First-principles data

Crystal; System; Functional; Remark; 0 K thermochemical threshold energy [eV]
gas-phase ion-pair formation e⁻ + VO(OEt)3 → VO(OEt)2⁻ + OEt⁺ (rearranged) + e⁻; -; ωB97M-V//ωB97X-D3(BJ); not checked against measurements; 8.36
gas-phase dissociative ionization e⁻ + ZnCl2(OMe2) → ZnCl(OMe2) + Cl⁺ + 2 e⁻; -; CCSD(T)//ωB97X-D3(BJ); not checked against measurements; 17.62
gas-phase ion-pair formation e⁻ + TeMe(NEt2) → TeMe⁻ + NEt2⁺ (rearranged) + e⁻; -; CCSD(T)//ωB97X-D3(BJ); not checked against measurements; 5.18
gas-phase dissociative electron attachment e⁻ + TiCl3(dmae) → TiCl2(dmae)⁻ + Cl; dmae: 2-dimethylaminoethoxo; r2SCAN-D4//ωB97X-D3(BJ); not checked against measurements; 3.27
gas-phase ion-pair formation e⁻ + VCpF → VCp⁺ + F⁻ + e⁻; -; B2GP-PLYP-D3(BJ)//ωB97X-D3(BJ); not checked against measurements; 8.90
gas-phase dissociative electron attachment e⁻ + Ti(NHMe)(NMe2)3 → Ti(NHMe)(NMe2)2 + NMe2⁻; -; r2SCAN-D4//ωB97X-D3(BJ); not checked against measurements; 2.90
gas-phase ion-pair formation e⁻ + Cr(CO)4(PMe3) → Cr(CO)4⁻ + PMe3⁺ + e⁻; -; B2GP-PLYP-D3(BJ)//ωB97X-D3(BJ); "not checked against measurements; spin-contaminated"; 8.26
the gas-phase dissociative ionization e⁻ + W(PF3)4 → W(PF3)3 + PF3⁺ + 2 e⁻; -; r2SCAN-D4//ωB97X-D3(BJ); not checked against measurements; 12.93
gas-phase ion-pair formation e⁻ + Mg(EtCp)(NH2) → Mg(NH2)⁺ + EtCp⁻ + e⁻; -; PBE0-D3(BJ)//ωB97X-D3(BJ); not checked against measurements; 8.95
gas-phase dissociative ionization e⁻ + ScH(tBu)2 → ScH(tBu) + tBu⁺ + 2 e⁻; -; PBE0-D3(BJ)//ωB97X-D3(BJ); not checked against measurements; 9.22
the gas-phase dissociative electron attachment e⁻ + As(SMe)3 → As(SMe)2 + SMe⁻; -; B2GP-PLYP-D3(BJ)//ωB97X-D3(BJ); not checked against measurements; 0.73
gas-phase dissociative electron attachment e⁻ + CrO2(OiPr)2 → CrO2(OiPr)⁻ + OiPr; -; B2GP-PLYP-D3(BJ)//ωB97X-D3(BJ); "not checked against measurements; the double hybrid and the other functionals disagree"; 2.37
gas-phase dissociative ionization e⁻ + MnCp(C2H4)(CO)2 → MnCp(C2H4)(CO) + CO⁺ + 2 e⁻; -; B2GP-PLYP-D3(BJ)//ωB97X-D3(BJ); "not checked against measurements; the double hybrid and the other functionals disagree; a ground state's spin is unsure; spin-contaminated"; 16.91
the gas-phase dissociative ionization e⁻ + WBr6 → WBr5 + Br⁺ + 2 e⁻; -; CCSD(T)//ωB97X-D3(BJ); "not checked against measurements; some of this molecule's thresholds have a large triples correction; includes a large, rough spin-orbit shift"; 12.96
gas-phase ion-pair formation e⁻ + TaF4(NHMe) → TaF3(NHMe)⁺ + F⁻ + e⁻; -; CCSD(T)//ωB97X-D3(BJ); not checked against measurements; 9.46
the gas-phase dissociative ionization e⁻ + BMe2(NEt2) → BMe(NEt2)⁺ + CH3 + 2 e⁻; -; CCSD(T)//ωB97X-D3(BJ); not checked against measurements; 9.80
gas-phase dissociative electron attachment e⁻ + BCpMe2 → BCpMe⁻ + CH3; -; B2GP-PLYP-D3(BJ)//ωB97X-D3(BJ); not checked against measurements; 3.03
gas-phase dissociative electron attachment e⁻ + SbH(NEtMe)2 → Sb(NEtMe)2⁻ + H; -; PBE0-D3(BJ)//ωB97X-D3(BJ); not checked against measurements; 1.55
the gas-phase dissociative electron attachment e⁻ + PdCpF → PdCp⁻ (rearranged) + F; -; CCSD(T)//ωB97X-D3(BJ); "not checked against measurements; a ground state's spin is unsure"; 2.43
the gas-phase dissociative ionization e⁻ + YCl3(NMe3) → YCl3⁺ + NMe3 + 2 e⁻; -; B2GP-PLYP-D3(BJ)//ωB97X-D3(BJ); not checked against measurements; 12.48
the gas-phase dissociative electron attachment e⁻ + SiF(NMe2)2 → Si(NMe2)2 + F⁻; -; CCSD(T)//ωB97X-D3(BJ); not checked against measurements; 1.29
the gas-phase dissociative ionization e⁻ + Cr(CO)5(PF3) → Cr(CO)4(PF3) + CO⁺ + 2 e⁻; -; ωB97M-V//ωB97X-D3(BJ); not checked against measurements; 15.92
gas-phase dissociative electron attachment e⁻ + VCl3(OtBu) → VCl3 + OtBu⁻; -; r2SCAN-D4//ωB97X-D3(BJ); not checked against measurements; 1.96
the gas-phase ion-pair formation e⁻ + PMe2(tBu) → PMe2⁻ + tBu⁺ + e⁻; -; r2SCAN-D4//ωB97X-D3(BJ); not checked against measurements; 8.73
the gas-phase dissociative electron attachment e⁻ + MgCp(SiMe3) → Mg(SiMe3) + Cp⁻; -; ωB97M-V//ωB97X-D3(BJ); not checked against measurements; 1.89
gas-phase dissociative ionization e⁻ + YPhCl2 → YPhCl + Cl⁺ + 2 e⁻; -; r2SCAN-D4//ωB97X-D3(BJ); not checked against measurements; 18.38
gas-phase dissociative ionization e⁻ + HfH(NMe2)3 → HfH(NMe2)2 + NMe2⁺ (rearranged) + 2 e⁻; -; r2SCAN-D4//ωB97X-D3(BJ); not checked against measurements; 10.02
gas-phase dissociative ionization e⁻ + Hdmap → CH3CH(CH2)OH + NMe2⁺ (rearranged) + 2 e⁻; parent molecule: 1-dimethylamino-2-propanol; CCSD(T)//ωB97X-D3(BJ); -; 9.22
gas-phase ion-pair formation e⁻ + Ru(CO)2(tBu-dad) → Ru(CO)2⁺ + tBu-dad⁻ + e⁻; tBu-dad: 1,4-di-tert-butyl-1,4-diazabutadiene; r2SCAN-D4//ωB97X-D3(BJ); "not checked against measurements; a ground state's spin is unsure"; 10.21
gas-phase ionizing electron–WF5(NiPr2) collision yielding WF5 + NiPr2⁺ + 2e (fragment ion rearranged); -; r2SCAN-D4//ωB97X-D3(BJ); not checked against measurements; 7.91
gas-phase dissociative ionization e⁻ + Nb(tBu)Cl4 → Nb(tBu)Cl3 + Cl⁺ + 2 e⁻; -; PBE0-D3(BJ)//ωB97X-D3(BJ); not checked against measurements; 15.85
gas-phase dissociative ionization e⁻ + IrCp(vtms)(CO) → IrCp(vtms) + CO⁺ + 2 e⁻; vtms: vinyltrimethylsilane; ωB97M-V//ωB97X-D3(BJ); not checked against measurements; 16.28